Simulation summary

chalcopyrite silver aluminium selenide / DFT (r2SCAN) (remark: without LO-TO splitting) / highest-frequency Γ mode without LO–TO splitting 360 cm^-1
strontium hexaferrite (SrFe<sub>12</sub>O<sub>19</sub>) / r²SCAN+U and HSE06 / static ε<sub>r</sub> 24
CsCl-type TiTc / DFT (r2SCAN) / Δ<sub>SC</sub> 0.13 meV / London penetration depth λ<sub>L</sub> 31 nm / coherence length ξ 710 nm / phonon-enhanced Sommerfeld coefficient 5.3 mJ/(K² mol of formula units) / electronic density of states N(E<sub>F</sub>) for both spin directions 0.78 per eV per atom / ħΩ_p 7.7 eV
CsSm<sub>2</sub>CuSe<sub>4</sub> (Cmcm) / r²SCAN and r²SCAN+rVV10 / ε<sub>inf</sub> 6.67 / ionic dielectric constant ε<sub>ion</sub> 7.81 / RI 2.58 / birefringence 0.221 / below-gap reflectance 0.195 / electronic polarisability 34.8 Å³ per formula unit
Tb<sub>3</sub>CuSnS<sub>7</sub> (P6<sub>3</sub>) / DFT (r2SCAN) / maximum phonon frequency 397 cm^-1 / highest LO phonon frequency at Γ 397 cm^-1 / ⟨ω<sub>ph</sub>⟩ 191 cm^-1 / θ<sub>D</sub> (from mean phonon frequency) 367 K / largest phonon band gap 24 cm^-1 / zero-point energy (ZPE) 35.6 meV/atom
CsXeF7 (P213) / DFT (r2SCAN) / strongest IR peak position 475 cm^-1 / intensity of the strongest infrared line 1618 km/mol / ΣI_IR 2273 km/mol / highest infrared-active longitudinal optical mode frequency 568 cm^-1
RbYO<sub>2</sub> (R-3m) / DFT (r2SCAN) / energy above the convex hull 0.0 meV/atom / energy of cohesion 5.59 eV per atom / theoretical density 5.02 g/cm^3
BiMg<sub>2</sub>GaO<sub>6</sub> (R3), electron carriers / r²SCAN + spin-orbit coupling / highest power factor normalised by the relaxation time at 300 K 2.4 ×10¹⁰ W/(m K² s) / highest power factor normalised by the relaxation time at 600 K 6.5 ×10¹⁰ W/(m K² s) / highest power factor normalised by the relaxation time at 900 K 11 ×10¹⁰ W/(m K² s)
ZnBeS<sub>2</sub> (Pmn2<sub>1</sub>) / DFT (r2SCAN) / max. longitudinal piezo coefficient e 0.06 C/m² / max. longitudinal piezo coefficient d 0.5 pC/N / highest shear-mode piezoelectric charge coefficient 1.1 pC/N / magnitude of the hydrostatic piezoelectric coefficient d<sub>h</sub> 0.1 pC/N / longitudinal g<sub>max</sub> 7.0 mV m/N / maximum piezoelectric coupling k² for the thickness mode 0.0 %
Ba<sub>3</sub>HfTi<sub>2</sub>O<sub>9</sub> (P-3m1), electron carriers / HSE06 + spin-orbit coupling / absolute Seebeck coefficient S(T = 900 K) at doping level N = 1e+18 cm⁻³ -757 μV/K / absolute Seebeck coefficient S(T = 900 K) at doping level N = 1e+19 cm⁻³ -559 μV/K / absolute Seebeck coefficient S(T = 900 K) at doping level N = 1e+20 cm⁻³ -362 μV/K / absolute Seebeck coefficient S(T = 900 K) at doping level N = 1e+21 cm⁻³ -173 μV/K
kesterite-type CZTSe / DFT (r2SCAN) / 1D u<sub>rms</sub>(Cu) at 0 K 0.054 Å / 1D u<sub>rms</sub>(Zn) at 0 K 0.049 Å / 1D u<sub>rms</sub>(Sn) at 0 K 0.039 Å / 1D u<sub>rms</sub>(Se) at 0 K 0.043 Å
MgZn2WN4 (I-42m) / DFT (r2SCAN) / largest electro-optic tensor element r<sub>ij</sub> 2.59 pm/V / largest EO figure of merit n³r 36.0 pm/V / maximum electro-optic figure of merit n³r/ε (ε along the field) 3.18 pm/V
Ca3NiMnO6 (R-3c) / r²SCAN+U / 1D u<sub>rms</sub>(Ca) at 298 K 0.074 Å / 1D u<sub>rms</sub>(Ni) at 298 K 0.075 Å / 1D u<sub>rms</sub>(Mn) at 298 K 0.055 Å / 1D u<sub>rms</sub>(O) at 298 K 0.077 Å
hexalithium uranate (R-3m) / DFT (r2SCAN) / mean on-site interatomic force constant (IFC) for Li 84 N/m / mean on-site interatomic force constant (IFC) for U 696 N/m / mean on-site interatomic force constant (IFC) for O 175 N/m
TlErS<sub>2</sub> (R-3m), 300 K / r²SCAN+rVV10 / lattice thermal conductivity κ<sub>L</sub> of an individual 100 nm crystallite along the a axis 1.9 W m⁻¹ K⁻¹ / grain-interior phonon thermal conductivity parallel to b at 100 nm grain size 1.9 W m⁻¹ K⁻¹ / lattice thermal conductivity κ<sub>L</sub> of an individual 100 nm crystallite along the c axis 0.87 W m⁻¹ K⁻¹
NbIrSn (F-43m), free holes / r²SCAN + spin-orbit coupling (remark: The undoped crystal's own electrons and holes change the coefficient by 10 μV/K or more up to 10¹⁸ per cm³ at 600 K and up to 10¹⁹ at 900 K, and the second set's often at heavier doping and lower temperature too. Those values, of which some even have their sign reversed, hang on the gap, and on giving electrons and holes the same relaxation time. HSE06 gives these bands a gap of 1.24 eV) / absolute Seebeck coefficient S(T = 600 K) at doping level N = 1e+18 cm⁻³ 746 μV/K / absolute Seebeck coefficient S(T = 600 K) at doping level N = 1e+19 cm⁻³ 559 μV/K / absolute Seebeck coefficient S(T = 600 K) at doping level N = 1e+20 cm⁻³ 363 μV/K / absolute Seebeck coefficient S(T = 600 K) at doping level N = 1e+21 cm⁻³ 188 μV/K
MgGa<sub>2</sub>GeN<sub>4</sub> (I-42m), 300 K / DFT (r2SCAN) / κ<sub>L</sub> along a 89 W m⁻¹ K⁻¹ / lattice thermal conductivity along the b axis 89 W m⁻¹ K⁻¹ / LTC along the c-axis 90 W m⁻¹ K⁻¹
SrGeO3 (C2/c), at 600 K / DFT (r2SCAN) / 100 × F<sub>cubic</sub>/F<sub>harmonic</sub> at classical thermal displacements 23 / four-phonon percentage of the total scattering rate of heat-carrying phonons 21 / wave-like tunneling share of κ<sub>L</sub> in percent 43
Ba<sub>3</sub>Mo<sub>2</sub>O<sub>9</sub> (R-3c), free holes / r²SCAN + spin-orbit coupling (remark: The holes are so heavy that they may hop rather than move in bands, which the calculation assumes) / absolute Seebeck coefficient S(T = 900 K) at doping level N = 1e+18 cm⁻³ 804 μV/K / absolute Seebeck coefficient S(T = 900 K) at doping level N = 1e+19 cm⁻³ 606 μV/K / absolute Seebeck coefficient S(T = 900 K) at doping level N = 1e+20 cm⁻³ 408 μV/K / absolute Seebeck coefficient S(T = 900 K) at doping level N = 1e+21 cm⁻³ 211 μV/K
cubic perovskite cesium manganese trifluoride / r²SCAN+U / energy above the convex hull 0.0 meV/atom / theoretical density 5.00 g/cm^3
antiperovskite Rb<sub>3</sub>OBr, free holes / HSE06 + spin-orbit coupling / absolute Seebeck coefficient S(T = 300 K) at doping level N = 1e+18 cm⁻³ 715 μV/K / absolute Seebeck coefficient S(T = 300 K) at doping level N = 1e+19 cm⁻³ 517 μV/K / absolute Seebeck coefficient S(T = 300 K) at doping level N = 1e+20 cm⁻³ 322 μV/K / absolute Seebeck coefficient S(T = 300 K) at doping level N = 1e+21 cm⁻³ 153 μV/K
BaLu<sub>6</sub>Ge<sub>7</sub>O<sub>24</sub> (P2<sub>1</sub>/m) / DFT (r2SCAN) / highest infrared-active longitudinal optical mode frequency 964 cm^-1
NaIn (Fd-3m) / DFT (r2SCAN) / ħΩ_p 2.9 eV / root-mean-square Fermi velocity 0.71 ×10⁶ m/s / electronic density of states N(E<sub>F</sub>) for both spin directions 0.16 per eV per atom / electron-phonon coupling parameter λ<sub>ep</sub> 0.22 / transport e-ph coupling strength (λ<sub>tr</sub>) 0.22 / phonon energy at which the cumulative transport electron-phonon coupling reaches half its total 9.8 meV
HfTi3N4 (Pm-3m) / DFT (r2SCAN) / average vibrational frequency of the hafnium atoms 163 cm^-1 / average vibrational frequency of the titanium atoms 226 cm^-1 / average vibrational frequency of the nitrogen atoms 517 cm^-1
silver indium telluride (Pna2<sub>1</sub>) / r²SCAN+rVV10 and r²SCAN / k²_max (thickness-shear mode) 0.5 % / highest transverse thin-film piezoelectric coefficient e<sub>31</sub>,f 0.15 C/m² / largest piezoelectric energy harvesting (PEH) figure of merit 0.22 GPa
Ca<sub>3</sub>Ni<sub>6</sub>PdB<sub>2</sub> (R-3m) / DFT (r2SCAN) / phonon energy at which the cumulative resistivity at 77 K reaches 50% of its total 18 meV
Cd2P3Cl (C2/c) / HSE06 + spin-orbit coupling / intrinsic thermopower along the most conductive direction at 900 K -214 μV/K / intrinsic thermopower along the second most conductive direction at 900 K -674 μV/K / Seebeck coefficient S of the undoped material at 900 K along the principal axis of lowest conductivity -281 μV/K
AgIn<sub>3</sub>Se<sub>5</sub> (P1) / HSE06 + spin-orbit coupling / undoped electrical conductivity over relaxation time along the best-conducting direction at 900 K 0.0018 ×10¹⁸ per Ω m s / σ<sub>2</sub>/τ (undoped, 900 K) 0.0017 ×10¹⁸ per Ω m s / electrical conductivity divided by relaxation time (undoped, third-best conducting axis, 900 K) 0.0015 ×10¹⁸ per Ω m s
titanium(IV) carbonate (P2<sub>1</sub>/c) / DFT (r2SCAN) / vibrational contribution to the free energy at 50 K 111 meV/atom / vibrational contribution to the free energy at 100 K 110 meV/atom / vibrational contribution to the free energy at 200 K 102 meV/atom / vibrational contribution to the free energy at 298 K 89 meV/atom / vibrational contribution to the free energy at 600 K 19 meV/atom / vibrational contribution to the free energy at 1000 K -121 meV/atom
AuIn5S8 (F-43m) / r²SCAN + spin-orbit coupling (remark: The undoped crystal's own electrons and holes change the coefficient by 10 μV/K or more up to 10²⁰ per cm³ at 300 K, up to 10²⁰ at 600 K and up to 10²¹ at 900 K, and the second set's often at heavier doping and lower temperature too. Those values, of which some even have their sign reversed, hang on the gap, and on giving electrons and holes the same relaxation time. r2SCAN usually makes a gap too narrow. HSE06 gives these bands a gap of 0.56 eV) / electrical conductivity per relaxation time σ/τ of the undoped material at 300 K 0.61 ×10¹⁸ per Ω m s / electrical conductivity per relaxation time σ/τ of the undoped material at 600 K 2.6 ×10¹⁸ per Ω m s / electrical conductivity per relaxation time σ/τ of the undoped material at 900 K 5.2 ×10¹⁸ per Ω m s
NdCoAl<sub>4</sub> (Pmma) / DFT (r2SCAN) / electron-phonon resistivity at 300 K 65 uOhm cm
M'-type lutetium tantalate, electron carriers / HSE06 + spin-orbit coupling / absolute Seebeck coefficient S(T = 300 K) at doping level N = 1e+18 cm⁻³ -654 μV/K / absolute Seebeck coefficient S(T = 300 K) at doping level N = 1e+19 cm⁻³ -456 μV/K / absolute Seebeck coefficient S(T = 300 K) at doping level N = 1e+20 cm⁻³ -262 μV/K / absolute Seebeck coefficient S(T = 300 K) at doping level N = 1e+21 cm⁻³ -96 μV/K